First-principles data

orthorhombic TaPt2 (Cmcm, #63) was studied in r²SCAN, where its volume equals 15.8 Å³ per atom.
Co5Pd3 (P4/mmm) was studied in r²SCAN, where its formation energy equals 0.05 eV per atom.
MnCo2CuInSi (Cm) was studied in r²SCAN, where its magnetic moment equals 1.13 μB per atom.
monoclinic MoCoPt2 (C2/m, #12) was studied in r²SCAN, where its volume equals 14.1 Å³ per atom.
Within r²SCAN, monoclinic ZnIn2GeN4 (Pc, #7) is found to have a density of 6.57 g/cm³, an energy above competing phases of 53 meV/atom and a cohesive energy of 3.83 eV/atom.
triclinic Y8Si (P-1, #2) was studied in r²SCAN, where its volume equals 31.1 Å³ per atom.
monoclinic AlVO3 (C2/c, #15) was studied in r²SCAN+U, where its bulk modulus equals 195 GPa.
trigonal MgSb2SiTe6 (P3, #143) was studied in r²SCAN+rVV10, where its magnetic moment equals 0.00 μB per atom.
NaCa6Mn7Te14 (R-3) was studied in r²SCAN (remark: the magnetic order is undecided), where its magnetic moment equals 1.21 μB per atom.
trigonal Sc2B (P-3m1, #164) was studied in r²SCAN, where its density equals 3.22 g/cm³, its energy above competing phases equals 23 meV/atom, its cohesive energy equals 5.18 eV/atom and its states at Fermi level equals 0.57 per eV per atom.
monoclinic La2NiSnS6 (P2_1/c, #14) was studied in r²SCAN+rVV10, where its volume equals 20.6 Å³ per atom.
Within r²SCAN+rVV10, the (13-41) surface plane of rhombohedral Ca3LaSb3 (R3c, #161) is found to have a surface energy of 0.89 J/m².
Within r²SCAN, tetragonal TiTa2Co9 (P4/mmm, #123) is found to have a formation energy of -0.10 eV per atom.
Within r²SCAN+rVV10, SrSbAs2 (C2/m) is found to have a computed band gap of 0.00 eV.
Within r²SCAN, monoclinic InIr2O6 (P2_1/m, #11) is found to have a shear modulus of 83 GPa and a Young's modulus of 219 GPa.
Within r²SCAN, the (0001) surface plane of trigonal Fe2Pd3CuAl6 (P-3m1, #164) is found to have a work function of 4.57 eV.
cubic Sc4NiZn (F-43m, #216) (temperature: melting, phases: both) was studied in ab initio molecular dynamics (r²SCAN, at a learned potential's melting point), where its volume of the crystal at the calculated melting point, by ab initio dynamics equals 20.61 Å³ per atom.
Within r²SCAN, Ba2MgTe3 (Pnma) is found to have a computed band gap of 1.94 eV.
Within r²SCAN, monoclinic Zr2SbO6 (Cc, #9) is found to have a bulk modulus of 159 GPa.
Within r²SCAN+U, BaYNiO4 (P21/m) (remark: the magnetic order is undecided) is found to have a magnetic moment of 0.14 μB per atom.
triclinic ZnAlPO (P1, #1) was studied in r²SCAN+rVV10, where its density equals 3.77 g/cm³ and its energy above competing phases equals 97 meV/atom.
Within an optimally tuned hybrid with spin-orbit coupling, orthorhombic RbBaNbO4 (P2_12_12_1, #19) is found to have a computed band gap of 7.01 eV.
triclinic Ba2MnAlN3 (P-1, #2) was studied in r²SCAN, where its volume equals 17.4 Å³ per atom.
Within r²SCAN+U, orthorhombic BaCuFeO3 (Pna2_1, #33) is found to have a magnetic moment of 0.00 μB per atom.